{"formula": "otherwise clean InAs(110)", "case": "reaction AsH3(g) + CH3* → AsH2* + CH4(g) (exchange with a surface group; the molecule's H atom bonds to the surface group's C atom, and the rest of the molecule stays on the surface) at a surface In atom, a neighbouring As bears H, 1.57 nm² cell", "xc": "r2SCAN+rVV10", "Bader charge on the reacting In atom in the transition state [e]": 0.94, "Bader charge on the reacting C atom in the transition state [e]": -0.42, "Bader charge on the reacting As atom in the transition state [e]": 0.32, "Bader charge on the reacting H atom in the transition state [e]": 0.15}